compound	symmetry	functional	volume [Å³/atom]
monoclinic CrRuSi2	P21	DFT-r2SCAN	12.7
orthorhombic Cu2Mo2O5	Pmma	DFT-r2SCAN	12.8
Ta6Co6Al	R-3m	DFT-r2SCAN	13.7
MnRhB	Amm2	DFT-r2SCAN	11.3
cubic Hf2MnIr	Fm-3m	DFT-r2SCAN	16.5
monoclinic NbMoSn2	P21	DFT-r2SCAN	19.3
trigonal MgTiWO6	P3	DFT-r2SCAN	10.7
FeRhBe2	Fm-3m	DFT-r2SCAN	10.1
triclinic Mg2HgO3	P-1	r²SCAN+rVV10	12.3
monoclinic Ti3AlP4	Pm	r²SCAN+rVV10	16.5
trigonal SrRu2O6	P-31m	DFT-r2SCAN	13.8
orthorhombic SrCrCoPdP3	Pnnm	DFT-r2SCAN	17.6